DFT results

Na3TlInGa (Imm2)
functional: r²SCAN
formation energy: -0.16 eV/atom

RbKPd (Pnma)
functional: PBE
density: 3.26 g/cm³
energy above competing phases: 76 meV/atom
cohesive energy: 1.71 eV/atom

TlAlSi2S6 (P1)
functional: r2SCAN+rVV10
density: 3.55 g/cm³
energy above competing phases: -24 meV/atom
cohesive energy: 4.31 eV/atom

HgCdSe2 (I-42d)
functional: r2SCAN+rVV10
density: 6.81 g/cm³
energy above competing phases: 17 meV/atom
cohesive energy: 2.34 eV/atom

CuMnO(SO4) (C2/m)
functional: r²SCAN
volume: 11.4 Å³/atom

CsCrI3 (C2/c)
functional: r²SCAN
magnetic moment: 0.00 μB/atom

EuBe3Al2O7 (R3m)
functional: PBEsol
PBEsol gap of the bands other than f, at the valence in the Hubbard-I limit: 5.0 eV

SD-Li2PO2N
functional: DD-r2SCANH
calculated band gap: 9.54 eV

Bi2OCl2F2 (C2/m)
functional: r2SCAN+rVV10
calculated least direct gap: 3.37 eV

FeIrAs4 (P2/m)
functional: r²SCAN
remark: the magnetic order is undecided
magnetic moment: 0.00 μB/atom

LuOCl (R-3m)
functional: r²SCAN
electronic permittivity by r2SCAN: 3.47

Zr2Co2In (P4/mbm)
functional: r²SCAN
bulk modulus: 122 GPa